Calculated properties

Calculations on Nb substituting for Mg in ordered Mg0.125Zn0.875Se (space group F-43m) (alloy with an ordered atomic arrangement) with DD-RSH-CAM yield a shortest Nb–Se separation, defect charge 0 of 2.56 Å and a displacement of Nb from the lattice site in charge state 0 of 0.31 Å.